Relaxed structures from a DFT study of interstitial F at the coincidence interface of Al-terminated θ-CuAl2(001) with Ti(0001)

They can include metastable forms and reference structures, such as a clean host or a free molecule. Learned potentials proposed many of the starting structures, and made any amorphous part.

A periodic cell (Al60Cu30FTi60), relaxed in r2SCAN with the first 33 atoms held:
151
Lattice="6.0007 6.0007 0 -12.0015 6.0007 0 -1.7239 -0.3663 21.6312" pbc="T T T"
Cu -4.832 5.656 0.276
Al -7.832 8.625 0.277
Al -4.163 10.399 0.41
Al -1.536 2.36 0.466
Ti 0.922 6.165 18.392
Ti -7.492 8.605 18.368
Ti -3.84 4.972 18.502
Ti -0.301 1.353 18.566
Ti -6.139 2.636 18.611
Ti 3.599 5.186 18.623
Ti -8.747 3.722 18.656
Ti -0.957 4.064 18.813
Ti -9.323 6.45 18.86
Ti -4.796 7.582 18.874
Ti 1.766 3.114 19.14
Ti -6.548 5.341 19.232
Ti -2.065 6.854 19.246
Ti -3.009 1.9 19.301
Ti -5.499 10.45 19.293
Cu -2.578 4.207 20.701
Cu 0.561 7.338 20.675
Cu -8.02 9.751 20.707
Al -4.906 3.702 20.839
Cu -11.01 6.674 20.825
Al 1.985 5.353 20.946
Al -6.831 7.6 20.859
Al -1.377 0.163 21.082
Al -0.518 2.738 21.098
Al -9.131 5.097 21.092
Al -7.426 2.849 21.201
Al -4.099 6.186 21.247
Cu -3.94 8.69 21.194
Al -0.828 5.589 21.53
Cu -3.811 7.764 1.323
Cu -6.867 10.799 1.315
Cu -0.982 4.775 1.398
Cu -10.018 7.739 1.382
Cu 2.091 7.658 1.382
Cu -6.733 4.485 1.482
Al -7.881 6.632 2.365
Al -5.961 8.616 2.464
Al 0.058 2.707 2.643
Al -2.979 3.731 2.59
Al 3.045 3.759 2.591
Al 1.092 5.66 2.648
Al -1.928 6.743 2.616
Al 4.142 6.706 2.63
Al -2.83 9.682 2.618
Al -10.823 5.646 2.666
Al -4.861 5.706 2.73
Al 0.059 8.552 2.68
Cu -6.867 10.652 3.737
Cu -6.907 4.703 3.844
Cu -0.95 4.705 3.792
Cu -9.877 7.67 3.755
Cu 2.105 7.682 3.768
Cu -3.934 7.751 3.794
Al -1.851 2.628 4.937
Al 3.059 5.594 4.933
Al -7.854 8.63 4.926
Al 0.042 0.706 4.956
Al -4.853 3.731 4.981
Al 1.132 3.749 4.961
Al -8.93 5.639 4.976
Al -2.994 5.694 4.991
Al 0.009 6.746 4.971
Al -5.962 6.773 5.012
Al -4.867 9.718 5.011
Al -1.892 8.642 5.051
Cu -3.899 1.637 6.119
Cu -9.91 7.666 6.134
Cu -6.9 4.658 6.235
Cu -0.972 4.697 6.185
Cu -6.901 10.649 6.164
Cu -3.907 7.718 6.272
Al -0.019 2.615 7.224
Al -1.846 0.654 7.3
Al -5.923 2.549 7.331
Al 3.115 3.647 7.338
Al -3.07 3.716 7.262
Al 1.136 5.496 7.264
Al -10.8 5.571 7.299
Al -4.934 5.748 7.319
Al -7.82 6.728 7.349
Al -1.934 6.707 7.446
Al -5.902 8.64 7.477
Al -2.867 9.647 7.516
Cu -3.867 1.461 8.469
Cu -9.89 7.632 8.534
Cu -1.091 4.696 8.639
Cu -6.75 4.583 8.69
Cu -6.873 10.676 8.653
Cu -3.851 7.663 8.983
Al -0.055 0.914 9.446
Al -3.615 5.223 9.527
Al -2.141 2.691 9.607
Al 0.878 3.491 9.573
Al 2.941 5.294 9.621
Al -1.49 8.383 9.623
Al -8.757 5.74 9.742
Al 0.406 6.379 9.732
Al -4.728 10.007 9.66
Al -6.067 6.743 9.788
Al -7.994 8.691 9.798
Al -4.963 3.043 10.003
Ti -1.844 6.067 11.265
Ti -3.375 1.121 11.543
Ti -6.916 4.411 11.527
Ti -10.317 7.709 11.464
Ti -6.845 11.435 11.464
Ti -3.215 8.49 11.672
Ti 0.91 4.832 11.847
Ti -5.965 8.845 11.807
Ti -0.894 2.134 12.019
Ti -3.395 3.861 12.05
F -1.224 4.213 11.963
Ti -7.788 7.008 11.951
Ti -0.032 7.648 12.134
Ti -9.789 4.992 12.158
Ti -4.592 6.218 12.174
Ti -8.585 9.669 12.321
Ti 3.796 5.756 13.947
Ti -5.598 3.471 14.004
Ti -1.046 4.556 14.022
Ti -2.093 7.103 13.957
Ti -5.733 10.616 14.038
Ti 1.445 3.322 14.101
Ti -6.713 5.884 14.116
Ti -9.368 6.883 14.138
Ti -4.519 8.192 14.143
Ti -3.191 2.25 14.16
Ti -8.314 3.769 14.218
Ti 1.167 6.033 14.32
Ti -0.041 1.211 14.494
Ti -7.203 8.447 14.504
Ti -3.582 4.934 14.668
Ti -0.264 7.585 16.005
Ti -8.717 9.957 16.105
Ti -9.875 5.066 16.259
Ti -1.471 2.772 16.351
Ti -5.068 6.377 16.381
Ti -3.05 0.614 16.5
Ti -6.66 4.194 16.551
Ti 0.699 4.246 16.599
Ti -12.539 5.429 16.644
Ti -1.74 5.463 16.645
Ti -7.72 6.622 16.626
Ti -10.23 7.734 16.642
Ti -5.422 9.015 16.645
Ti -4.155 3.028 16.706
Ti -2.897 7.933 16.683

A periodic cell (Al60Cu30FTi60), relaxed in r2SCAN with the first 33 atoms held:
151
Lattice="6.0007 6.0007 0 -12.0015 6.0007 0 -1.7239 -0.3663 21.6312" pbc="T T T"
Cu -4.832 5.656 0.276
Al -7.832 8.625 0.277
Al -4.163 10.399 0.41
Al -1.536 2.36 0.466
Ti 0.922 6.165 18.392
Ti -7.492 8.605 18.368
Ti -3.84 4.972 18.502
Ti -0.301 1.353 18.566
Ti -6.139 2.636 18.611
Ti 3.599 5.186 18.623
Ti -8.747 3.722 18.656
Ti -0.957 4.064 18.813
Ti -9.323 6.45 18.86
Ti -4.796 7.582 18.874
Ti 1.766 3.114 19.14
Ti -6.548 5.341 19.232
Ti -2.065 6.854 19.246
Ti -3.009 1.9 19.301
Ti -5.499 10.45 19.293
Cu -2.578 4.207 20.701
Cu 0.561 7.338 20.675
Cu -8.02 9.751 20.707
Al -4.906 3.702 20.839
Cu -11.01 6.674 20.825
Al 1.985 5.353 20.946
Al -6.831 7.6 20.859
Al -1.377 0.163 21.082
Al -0.518 2.738 21.098
Al -9.131 5.097 21.092
Al -7.426 2.849 21.201
Al -4.099 6.186 21.247
Cu -3.94 8.69 21.194
Al -0.828 5.589 21.53
Cu -3.815 7.794 1.303
Cu -6.88 10.835 1.292
Cu -0.996 4.805 1.385
Cu 2.049 7.738 1.379
Cu -10.022 7.755 1.384
Cu -6.724 4.504 1.483
Al -7.885 6.668 2.373
Al -5.968 8.664 2.426
Al 0.049 2.751 2.627
Al -2.994 3.783 2.579
Al 3.014 3.796 2.559
Al 1.082 5.715 2.634
Al 4.114 6.74 2.611
Al -1.943 6.776 2.58
Al -2.824 9.719 2.596
Al -10.829 5.668 2.655
Al -4.891 5.763 2.719
Al 0.037 8.585 2.715
Cu -6.902 10.688 3.698
Cu -3.894 1.735 3.777
Cu -6.919 4.757 3.842
Cu -0.949 4.754 3.766
Cu -9.902 7.711 3.761
Cu -3.95 7.804 3.76
Al 0.01 0.766 4.906
Al -1.853 2.697 4.936
Al 3.022 5.633 4.902
Al -3.011 5.728 4.93
Al -7.897 8.681 4.935
Al -4.9 9.782 4.944
Al -4.852 3.79 4.985
Al 1.117 3.794 4.955
Al -8.948 5.688 4.984
Al -5.988 6.83 5.011
Al 0.032 6.813 4.967
Al -1.884 8.711 5.021
Cu -0.952 4.772 6.138
Cu -6.927 10.682 6.124
Cu -3.881 1.71 6.158
Cu -6.894 4.726 6.23
Cu -9.957 7.729 6.158
Cu -3.938 7.8 6.172
Al -1.804 0.726 7.124
Al -10.874 5.625 7.165
Al -1.88 6.861 7.206
Al -5.849 2.66 7.338
Al 0.011 2.765 7.293
Al 3.07 3.677 7.35
Al -3.011 3.84 7.268
Al 1.198 5.616 7.258
Al -4.901 5.775 7.337
Al -7.858 6.809 7.305
Al -5.912 8.722 7.48
Al -2.868 9.782 7.498
Cu -0.994 4.979 8.528
Cu -3.613 1.64 8.557
Cu -10.091 7.636 8.606
Cu -3.836 7.74 8.606
Cu -6.95 10.693 8.623
Cu -6.763 4.615 8.692
Al -0.777 1.265 9.531
Al -1.46 8.205 9.57
Al 2.993 5.279 9.717
Al -2.26 3.391 9.842
Al 0.671 3.634 9.826
Al -11.007 5.314 9.79
Al -3.538 5.686 9.776
Al -8.527 5.913 9.765
Al 0.599 6.453 9.763
Al -5.959 6.825 9.822
Al -8.039 8.631 9.766
Al -4.966 3.228 9.915
F -4.185 9.491 10.689
Ti -10.383 7.506 11.349
Ti -3.311 1.378 11.376
Ti -1.406 5.538 11.39
Ti -6.841 4.422 11.541
Ti -12.863 5.823 11.74
Ti -3.082 8.088 11.684
Ti -5.921 9.135 11.714
Ti 1.312 5.042 11.996
Ti -7.653 7.103 11.999
Ti -0.893 2.629 12.118
Ti -3.552 4.017 12.101
Ti -0.074 7.656 12.107
Ti -9.613 4.923 12.17
Ti -8.498 9.611 12.338
Ti -4.886 6.222 12.406
Ti -5.606 3.423 14.045
Ti -0.977 4.543 14.038
Ti -2.101 6.975 14.006
Ti -5.708 10.645 14.043
Ti -3.155 2.23 14.09
Ti 1.437 3.357 14.114
Ti 3.761 5.702 14.057
Ti -9.429 6.922 14.056
Ti -4.543 8.188 14.111
Ti -8.329 3.598 14.225
Ti -6.87 5.769 14.208
Ti 1.129 6.106 14.435
Ti -0.096 1.24 14.507
Ti -7.188 8.409 14.501
Ti -3.582 4.891 14.715
Ti -0.298 7.571 16.059
Ti -8.691 9.932 16.137
Ti -9.832 5.062 16.202
Ti -5.09 6.38 16.348
Ti -1.475 2.768 16.364
Ti -3.027 0.609 16.515
Ti -6.671 4.186 16.585
Ti 0.72 4.23 16.626
Ti -7.728 6.623 16.648
Ti -10.233 7.72 16.624
Ti -5.408 9.018 16.634
Ti -4.164 3.014 16.693
Ti -12.509 5.423 16.666
Ti -1.743 5.44 16.659
Ti -2.916 7.905 16.697

A periodic cell (Al60Cu30FTi60), relaxed in r2SCAN with the first 33 atoms held:
151
Lattice="6.0007 6.0007 0 -12.0015 6.0007 0 -1.7239 -0.3663 21.6312" pbc="T T T"
Cu -4.832 5.656 0.276
Al -7.832 8.625 0.277
Al -4.163 10.399 0.41
Al -1.536 2.36 0.466
Ti 0.922 6.165 18.392
Ti -7.492 8.605 18.368
Ti -3.84 4.972 18.502
Ti -0.301 1.353 18.566
Ti -6.139 2.636 18.611
Ti 3.599 5.186 18.623
Ti -8.747 3.722 18.656
Ti -0.957 4.064 18.813
Ti -9.323 6.45 18.86
Ti -4.796 7.582 18.874
Ti 1.766 3.114 19.14
Ti -6.548 5.341 19.232
Ti -2.065 6.854 19.246
Ti -3.009 1.9 19.301
Ti -5.499 10.45 19.293
Cu -2.578 4.207 20.701
Cu 0.561 7.338 20.675
Cu -8.02 9.751 20.707
Al -4.906 3.702 20.839
Cu -11.01 6.674 20.825
Al 1.985 5.353 20.946
Al -6.831 7.6 20.859
Al -1.377 0.163 21.082
Al -0.518 2.738 21.098
Al -9.131 5.097 21.092
Al -7.426 2.849 21.201
Al -4.099 6.186 21.247
Cu -3.94 8.69 21.194
Al -0.828 5.589 21.53
Cu -3.82 7.776 1.296
Cu -6.875 10.836 1.303
Cu -0.999 4.799 1.38
Cu -10.026 7.746 1.383
Cu 2.063 7.7 1.383
Cu -6.725 4.488 1.472
Al -7.884 6.652 2.353
Al -5.973 8.652 2.419
Al 0.05 2.747 2.634
Al -2.976 3.742 2.591
Al 3.023 3.795 2.575
Al 1.084 5.692 2.639
Al 4.114 6.729 2.63
Al -1.949 6.757 2.577
Al -2.833 9.698 2.584
Al -10.821 5.654 2.67
Al -4.886 5.718 2.715
Al 0.046 8.564 2.691
Cu -3.971 7.774 3.744
Cu -6.893 10.682 3.716
Cu -6.929 4.735 3.824
Cu -0.954 4.743 3.763
Cu -9.905 7.711 3.756
Cu 2.097 7.708 3.788
Al -0.005 0.771 4.934
Al -3.03 5.694 4.912
Al -7.891 8.678 4.931
Al -1.875 2.683 4.955
Al -4.872 3.757 4.981
Al 1.113 3.795 4.969
Al 3.05 5.646 4.974
Al -8.954 5.701 4.966
Al -6.012 6.803 4.989
Al 0.034 6.78 4.971
Al -1.881 8.652 4.951
Al -4.899 9.767 4.955
Cu -0.97 4.752 6.141
Cu -9.95 7.741 6.149
Cu -6.918 10.683 6.144
Cu -3.906 1.683 6.172
Cu -6.91 4.706 6.206
Cu -3.975 7.741 6.161
Al -3.068 3.819 7.244
Al -10.962 5.737 7.224
Al -1.915 6.85 7.164
Al -2.988 9.79 7.161
Al -0.05 2.683 7.273
Al 3.11 3.691 7.32
Al 1.165 5.584 7.275
Al -7.88 6.789 7.316
Al -1.83 0.669 7.365
Al -5.898 2.662 7.359
Al -4.985 5.769 7.369
Al -5.952 8.704 7.477
Cu -1.086 4.951 8.524
Cu -3.736 1.616 8.565
Cu -10.024 7.758 8.613
Cu -6.977 4.608 8.673
Cu -3.902 7.787 8.653
Cu -6.877 10.698 8.683
Al -1.451 7.947 9.596
Al 0.538 3.577 9.748
Al 2.915 5.125 9.696
Al -3.485 5.612 9.678
Al -2.299 3.256 9.764
Al -11.044 5.823 9.817
Al 0.604 6.348 9.817
Al -7.878 8.709 9.757
Al -3.282 9.823 9.782
Al -5.057 3.203 9.939
Al -8.488 6.203 9.929
Al -5.892 6.76 9.855
F -1.434 1.309 10.776
Ti -5.616 9.302 11.249
Ti -1.453 5.44 11.375
Ti -3.4 1.297 11.488
Ti -7.007 4.381 11.505
Ti -10.102 7.978 11.466
Ti -3.157 7.931 11.628
Ti 1.279 4.867 11.96
Ti -12.561 5.964 11.955
Ti -7.355 7.327 12.049
Ti -3.57 3.929 12.05
Ti -9.751 5.052 12.129
Ti -0.107 7.585 12.127
Ti -0.915 2.741 12.225
Ti -4.913 6.075 12.41
Ti -8.242 9.798 12.361
Ti -5.624 3.41 14.015
Ti -9.361 6.941 14.045
Ti -2.126 7 14.006
Ti -4.615 8.144 14.035
Ti -3.141 2.268 14.143
Ti 1.557 3.405 14.128
Ti -0.92 4.609 14.072
Ti 3.829 5.786 14.093
Ti -5.738 10.578 14.084
Ti -8.395 3.581 14.202
Ti -6.911 5.729 14.201
Ti 1.195 6.127 14.368
Ti 0.004 1.24 14.506
Ti -7.199 8.358 14.644
Ti -3.567 4.89 14.673
Ti -0.285 7.561 16.027
Ti -9.826 5.08 16.186
Ti -8.66 9.959 16.178
Ti -1.436 2.774 16.339
Ti -5.082 6.375 16.318
Ti -3.018 0.632 16.547
Ti -6.668 4.159 16.572
Ti 0.74 4.258 16.628
Ti -10.197 7.737 16.625
Ti -5.381 9.018 16.631
Ti -4.154 3.025 16.687
Ti -12.487 5.429 16.694
Ti -1.742 5.44 16.655
Ti -7.706 6.577 16.692
Ti -2.909 7.899 16.688

A periodic cell (Al60Cu30FTi60), relaxed in r2SCAN with the first 33 atoms held:
151
Lattice="6.0007 6.0007 0 -12.0015 6.0007 0 -1.7239 -0.3663 21.6312" pbc="T T T"
Cu -4.832 5.656 0.276
Al -7.832 8.625 0.277
Al -4.163 10.399 0.41
Al -1.536 2.36 0.466
Ti 0.922 6.165 18.392
Ti -7.492 8.605 18.368
Ti -3.84 4.972 18.502
Ti -0.301 1.353 18.566
Ti -6.139 2.636 18.611
Ti 3.599 5.186 18.623
Ti -8.747 3.722 18.656
Ti -0.957 4.064 18.813
Ti -9.323 6.45 18.86
Ti -4.796 7.582 18.874
Ti 1.766 3.114 19.14
Ti -6.548 5.341 19.232
Ti -2.065 6.854 19.246
Ti -3.009 1.9 19.301
Ti -5.499 10.45 19.293
Cu -2.578 4.207 20.701
Cu 0.561 7.338 20.675
Cu -8.02 9.751 20.707
Al -4.906 3.702 20.839
Cu -11.01 6.674 20.825
Al 1.985 5.353 20.946
Al -6.831 7.6 20.859
Al -1.377 0.163 21.082
Al -0.518 2.738 21.098
Al -9.131 5.097 21.092
Al -7.426 2.849 21.201
Al -4.099 6.186 21.247
Cu -3.94 8.69 21.194
Al -0.828 5.589 21.53
Cu -3.818 7.808 1.306
Cu -6.859 10.853 1.297
Cu -0.98 4.823 1.382
Cu -10.006 7.778 1.388
Cu 2.055 7.759 1.372
Cu -6.715 4.524 1.484
Al -7.877 6.68 2.373
Al -5.966 8.688 2.446
Al 0.058 2.767 2.626
Al -2.986 3.816 2.565
Al 3.046 3.834 2.563
Al 1.102 5.738 2.631
Al -1.938 6.8 2.572
Al 4.133 6.762 2.614
Al -2.813 9.741 2.596
Al -10.804 5.699 2.657
Al -4.882 5.791 2.722
Al 0.047 8.61 2.704
Cu -6.864 10.73 3.713
Cu -3.879 1.769 3.759
Cu -6.911 4.786 3.844
Cu -0.936 4.786 3.757
Cu -9.882 7.752 3.762
Cu -3.942 7.838 3.765
Al 0.057 0.796 4.946
Al -1.836 2.731 4.929
Al 1.137 3.834 4.936
Al 3.061 5.683 4.909
Al -3.003 5.767 4.923
Al 0.031 6.861 4.942
Al -7.857 8.727 4.915
Al -4.85 3.83 4.972
Al -8.928 5.74 4.999
Al -5.977 6.856 5.01
Al -1.881 8.751 5.017
Al -4.854 9.842 4.975
Cu -3.883 1.766 6.125
Cu -0.944 4.821 6.126
Cu -6.876 10.755 6.149
Cu -6.891 4.771 6.245
Cu -9.931 7.767 6.158
Cu -3.933 7.832 6.186
Al -1.787 0.815 7.157
Al 1.182 5.662 7.197
Al -1.881 6.911 7.208
Al 0.014 2.809 7.274
Al 3.14 3.707 7.269
Al -3.019 3.894 7.254
Al -5.852 2.723 7.354
Al -10.884 5.756 7.42
Al -4.916 5.829 7.357
Al -7.86 6.832 7.372
Al -5.95 8.753 7.412
Al -2.896 9.827 7.474
Cu -3.689 1.715 8.506
Cu -1.017 5.009 8.519
Cu -9.999 7.821 8.602
Cu -6.803 4.689 8.722
Cu -3.874 7.829 8.664
Cu -6.884 10.794 8.679
Al 2.886 5.358 9.296
Al -0.445 1.19 9.507
Al -1.461 8.22 9.556
Al -8.906 5.749 9.662
Al -3.44 5.652 9.662
Al -4.79 9.914 9.704
Al -2.176 3.286 9.784
Al 0.659 3.684 9.794
Al 0.604 6.469 9.772
Al -5.934 6.825 9.821
Al -7.945 8.738 9.813
Al -4.96 3.274 9.963
Ti -3.206 1.327 11.342
Ti -10.29 7.636 11.338
Ti -1.394 5.543 11.359
Ti -7.044 4.269 11.5
Ti -3.229 8.071 11.511
Ti -6.475 11.534 11.585
F 3.438 5.353 11.933
Ti -7.825 6.854 11.852
Ti -5.911 8.775 11.908
Ti 1.3 4.96 12.006
Ti -0.787 2.61 12.06
Ti -3.463 3.938 12.1
Ti -9.783 4.792 12.146
Ti 0.041 7.651 12.106
Ti -4.83 6.083 12.35
Ti -8.453 9.348 12.509
Ti -2.066 7 13.905
Ti -5.61 3.443 14.048
Ti -0.995 4.532 14.004
Ti 3.749 5.702 13.988
Ti -9.47 6.862 14.011
Ti -3.145 2.25 14.101
Ti -6.865 5.771 14.142
Ti -5.75 10.529 14.097
Ti 1.4 3.333 14.157
Ti -8.332 3.623 14.211
Ti -4.481 8.095 14.168
Ti -0.116 1.163 14.435
Ti 1.114 6.115 14.456
Ti -7.167 8.315 14.6
Ti -3.589 4.922 14.704
Ti -0.311 7.577 16.051
Ti -8.686 9.93 16.12
Ti -9.859 5.043 16.211
Ti -1.456 2.749 16.349
Ti -5.124 6.349 16.375
Ti -3.032 0.606 16.509
Ti -6.681 4.166 16.571
Ti 0.725 4.225 16.643
Ti -1.742 5.428 16.64
Ti -10.244 7.708 16.612
Ti -4.157 3.014 16.693
Ti -12.525 5.418 16.666
Ti -7.748 6.579 16.65
Ti -2.922 7.889 16.692
Ti -5.405 9.001 16.668

A periodic cell (Al60Cu30FTi60), relaxed in r2SCAN with the first 33 atoms held:
151
Lattice="6.0007 6.0007 0 -12.0015 6.0007 0 -1.7239 -0.3663 21.6312" pbc="T T T"
Cu -4.832 5.656 0.276
Al -7.832 8.625 0.277
Al -4.163 10.399 0.41
Al -1.536 2.36 0.466
Ti 0.922 6.165 18.392
Ti -7.492 8.605 18.368
Ti -3.84 4.972 18.502
Ti -0.301 1.353 18.566
Ti -6.139 2.636 18.611
Ti 3.599 5.186 18.623
Ti -8.747 3.722 18.656
Ti -0.957 4.064 18.813
Ti -9.323 6.45 18.86
Ti -4.796 7.582 18.874
Ti 1.766 3.114 19.14
Ti -6.548 5.341 19.232
Ti -2.065 6.854 19.246
Ti -3.009 1.9 19.301
Ti -5.499 10.45 19.293
Cu -2.578 4.207 20.701
Cu 0.561 7.338 20.675
Cu -8.02 9.751 20.707
Al -4.906 3.702 20.839
Cu -11.01 6.674 20.825
Al 1.985 5.353 20.946
Al -6.831 7.6 20.859
Al -1.377 0.163 21.082
Al -0.518 2.738 21.098
Al -9.131 5.097 21.092
Al -7.426 2.849 21.201
Al -4.099 6.186 21.247
Cu -3.94 8.69 21.194
Al -0.828 5.589 21.53
Cu -3.808 7.782 1.295
Cu -6.849 10.826 1.308
Cu -0.958 4.782 1.386
Cu 2.1 7.676 1.382
Cu -9.999 7.754 1.397
Cu -6.709 4.496 1.474
Al -7.867 6.651 2.372
Al -5.954 8.65 2.44
Al 0.077 2.732 2.639
Al -2.956 3.746 2.579
Al 3.066 3.779 2.59
Al 1.121 5.681 2.634
Al 4.164 6.728 2.63
Al -1.913 6.763 2.56
Al -2.804 9.708 2.579
Al -10.796 5.665 2.673
Al -4.851 5.719 2.711
Al 0.078 8.568 2.681
Cu -3.925 7.782 3.735
Cu -6.848 10.682 3.73
Cu -6.895 4.74 3.827
Cu -0.917 4.742 3.763
Cu -9.869 7.702 3.787
Cu 2.134 7.708 3.775
Al -1.819 2.673 4.932
Al 3.068 5.609 4.907
Al -2.983 5.701 4.904
Al 0.079 0.74 4.978
Al -4.829 3.759 4.963
Al 1.15 3.78 4.965
Al -8.916 5.688 5.002
Al -5.97 6.815 4.974
Al 0.065 6.796 4.963
Al -7.857 8.687 4.964
Al -1.851 8.686 4.973
Al -4.833 9.785 4.965
Cu -0.923 4.756 6.131
Cu -3.907 7.764 6.134
Cu -3.858 1.694 6.156
Cu -6.857 4.719 6.209
Cu -9.916 7.722 6.199
Cu -6.841 10.684 6.172
Al -1.799 0.688 7.12
Al -3 3.828 7.237
Al -1.853 6.86 7.174
Al -5.82 2.647 7.339
Al 0.016 2.734 7.284
Al 1.228 5.592 7.265
Al -4.883 5.778 7.302
Al -7.822 6.801 7.32
Al 3.157 3.703 7.371
Al -5.916 8.691 7.392
Al -2.83 9.748 7.381
Al -10.849 5.696 7.475
Cu -1.019 4.976 8.508
Cu -3.591 1.621 8.567
Cu -3.829 7.73 8.589
Cu -10.025 7.771 8.649
Cu -6.719 4.612 8.662
Cu -6.808 10.701 8.741
Al -0.86 1.243 9.473
Al -8.677 5.771 9.645
Al -1.487 8.192 9.555
Al -4.553 9.795 9.57
Al 3.021 5.234 9.741
Al -3.593 5.64 9.724
Al -2.302 3.39 9.836
Al 0.566 3.636 9.798
Al 0.597 6.435 9.757
Al -5.997 6.818 9.815
Al -7.99 8.653 9.786
Al -5.006 3.202 9.944
F -10.986 6.006 10.948
Ti -3.321 1.348 11.399
Ti -1.481 5.584 11.353
Ti -7.041 4.352 11.484
Ti -10.38 7.831 11.512
Ti -3.245 8.16 11.546
Ti -12.761 5.871 11.819
Ti -5.953 8.884 11.826
Ti -7.8 7.014 11.934
Ti 1.261 4.987 11.986
Ti -0.981 2.652 12.126
Ti -3.585 4.007 12.093
Ti -0.064 7.647 12.088
Ti -9.802 4.928 12.178
Ti -4.911 6.195 12.372
Ti -8.421 9.689 12.375
Ti -2.112 7.022 13.923
Ti -5.63 3.434 14.027
Ti -0.977 4.587 14.009
Ti -3.183 2.257 14.104
Ti 1.473 3.359 14.107
Ti 3.754 5.745 14.078
Ti -9.424 6.885 14.106
Ti -5.773 10.589 14.119
Ti -8.351 3.64 14.195
Ti -6.872 5.779 14.165
Ti -4.523 8.164 14.152
Ti 1.135 6.113 14.418
Ti -0.074 1.226 14.462
Ti -7.19 8.372 14.53
Ti -3.584 4.917 14.69
Ti -0.308 7.576 16.038
Ti -8.686 9.933 16.141
Ti -9.849 5.05 16.227
Ti -1.466 2.776 16.322
Ti -5.106 6.364 16.357
Ti -3.035 0.624 16.53
Ti -6.684 4.175 16.572
Ti 0.721 4.24 16.621
Ti -1.743 5.441 16.642
Ti -7.732 6.607 16.647
Ti -10.24 7.723 16.631
Ti -4.168 3.025 16.683
Ti -12.515 5.43 16.691
Ti -2.924 7.904 16.689
Ti -5.417 9.011 16.658

A periodic cell (Al60Cu30FTi60), relaxed in r2SCAN with the first 33 atoms held:
151
Lattice="6.0007 6.0007 0 -12.0015 6.0007 0 -1.7239 -0.3663 21.6312" pbc="T T T"
Cu -4.832 5.656 0.276
Al -7.832 8.625 0.277
Al -4.163 10.399 0.41
Al -1.536 2.36 0.466
Ti 0.922 6.165 18.392
Ti -7.492 8.605 18.368
Ti -3.84 4.972 18.502
Ti -0.301 1.353 18.566
Ti -6.139 2.636 18.611
Ti 3.599 5.186 18.623
Ti -8.747 3.722 18.656
Ti -0.957 4.064 18.813
Ti -9.323 6.45 18.86
Ti -4.796 7.582 18.874
Ti 1.766 3.114 19.14
Ti -6.548 5.341 19.232
Ti -2.065 6.854 19.246
Ti -3.009 1.9 19.301
Ti -5.499 10.45 19.293
Cu -2.578 4.207 20.701
Cu 0.561 7.338 20.675
Cu -8.02 9.751 20.707
Al -4.906 3.702 20.839
Cu -11.01 6.674 20.825
Al 1.985 5.353 20.946
Al -6.831 7.6 20.859
Al -1.377 0.163 21.082
Al -0.518 2.738 21.098
Al -9.131 5.097 21.092
Al -7.426 2.849 21.201
Al -4.099 6.186 21.247
Cu -3.94 8.69 21.194
Al -0.828 5.589 21.53
Cu -3.835 7.826 1.303
Cu -6.889 10.863 1.287
Cu -1.041 4.842 1.373
Cu -10.027 7.79 1.382
Cu 2.004 7.792 1.37
Cu -6.74 4.529 1.492
Al -7.909 6.696 2.378
Al -5.995 8.706 2.442
Al 2.993 3.861 2.534
Al 0.022 2.782 2.62
Al -3.049 3.84 2.553
Al -10.837 5.719 2.644
Al 1.045 5.763 2.629
Al -1.978 6.814 2.579
Al 4.08 6.777 2.597
Al -2.847 9.758 2.608
Al -4.941 5.829 2.717
Al -0.002 8.619 2.725
Cu -0.988 4.79 3.748
Cu -6.914 10.754 3.688
Cu -3.922 1.787 3.766
Cu -9.923 7.782 3.753
Cu -3.983 7.859 3.768
Cu -6.958 4.807 3.858
Al 0.007 0.833 4.92
Al -1.894 2.748 4.935
Al 1.083 3.868 4.931
Al 3.006 5.706 4.899
Al -3.077 5.763 4.893
Al -7.909 8.757 4.913
Al -4.91 3.837 4.99
Al -8.982 5.771 5.004
Al -6.03 6.881 5.01
Al -0.013 6.866 4.95
Al -1.931 8.785 5.033
Al -4.903 9.871 4.955
Cu -3.939 1.776 6.144
Cu -1.002 4.828 6.119
Cu -9.978 7.832 6.145
Cu -6.931 10.791 6.099
Cu -3.999 7.875 6.196
Cu -6.946 4.8 6.266
Al -1.955 6.91 7.081
Al -1.841 0.819 7.154
Al 1.148 5.672 7.231
Al -0.049 2.84 7.265
Al 3.1 3.786 7.295
Al -3.087 3.91 7.261
Al -10.915 5.81 7.333
Al -7.91 6.895 7.327
Al -5.928 2.729 7.36
Al -4.968 5.875 7.37
Al -5.992 8.801 7.388
Al -2.91 9.839 7.556
Cu -3.714 1.659 8.524
Cu -1.092 5.096 8.527
Cu -10.069 7.905 8.593
Cu -6.931 10.845 8.584
Cu -6.817 4.709 8.741
Cu -3.95 7.875 8.713
Al -0.49 1.191 9.496
Al -1.495 7.782 9.479
Al -8.907 5.958 9.644
Al -4.872 10.106 9.623
Al 2.975 5.177 9.702
Al -3.572 5.609 9.713
Al -2.253 3.277 9.78
Al 0.513 3.681 9.807
Al 0.67 6.375 9.814
Al -7.894 8.698 9.759
Al -5.055 3.143 9.944
Al -5.957 6.801 9.908
F -8.47 3.635 11.12
Ti -1.466 5.533 11.343
Ti -3.236 1.25 11.406
Ti -10.341 7.735 11.385
Ti -3.267 7.896 11.543
Ti -6.769 4.474 11.603
Ti -6.684 11.588 11.585
Ti -7.809 7.004 11.93
Ti -5.904 8.873 11.866
Ti 1.273 4.95 11.995
Ti -0.911 2.521 12.062
Ti -3.556 3.938 12.07
Ti -9.794 4.859 12.133
Ti 0.06 7.562 12.169
Ti -8.441 9.602 12.363
Ti -4.902 6.139 12.484
Ti -5.617 3.451 14.045
Ti -0.942 4.529 13.992
Ti 3.801 5.713 13.988
Ti -2.073 6.99 13.952
Ti -3.164 2.219 14.101
Ti 1.478 3.288 14.097
Ti -9.444 6.831 14.058
Ti -5.73 10.57 14.088
Ti -6.898 5.768 14.209
Ti -4.5 8.147 14.159
Ti -0.065 1.173 14.432
Ti -8.346 3.606 14.409
Ti 1.189 6.043 14.448
Ti -7.189 8.355 14.535
Ti -3.527 4.865 14.7
Ti -0.277 7.567 16.03
Ti -8.68 9.935 16.116
Ti -1.444 2.755 16.309
Ti -9.866 5.064 16.294
Ti -5.088 6.352 16.337
Ti -3.008 0.602 16.51
Ti -6.645 4.169 16.605
Ti 0.737 4.213 16.63
Ti -1.711 5.42 16.641
Ti -10.229 7.719 16.615
Ti -4.136 2.994 16.706
Ti -12.517 5.416 16.673
Ti -7.723 6.596 16.668
Ti -2.901 7.862 16.703
Ti -5.404 8.995 16.652
